Simulation summary

When polar orthorhombic (Pca21) Hf$_{0.5}$Zr$_{0.5}$O$_{2}$ with Ga on 3.12% of the cation sites and Ta on 3.12% of the cation sites (no applied stress, one quasirandom Hf$_{15}$Zr$_{15}$GaTaO$_{64}$ supercell, single-domain homogeneous reversal, Pbcm-mediated, O crossing from one side of the cation planes to the other) is calculated with DFT (PBEsol) (remark: the same calculation in r2SCAN+rVV10 missed its lab check; real films switch at far lower fields), the intrinsic coercive field from the maximum slope of the switching path, forward is 14.9 MV/cm and the E$_{c}$ (intrinsic, max. path slope, backward) is 14.7 MV/cm.